When tetragonal Au2MnPd9 (space group P4/mmm) is calculated with GGA-PBEsol (remark: doubtful), the spin polarisation near the Fermi level is 5.82 %.
We ran LDA on the point defect Pt_Au^0 in triclinic Au2Cu3Pt2 (space group P-1) (calculated in a cell of 28 atoms) and found that its density of states within about 0.4 eV of the Fermi level is 0.501 states/eV per atom.